Simulation summary

## Zr2Zn3Ga (Fmmm), (101) surface
r²SCAN results
WF: 3.75 eV

## L21 Co2TiSi
r²SCAN results
minimum site-exchange energy of two unlike atoms: 2.72 eV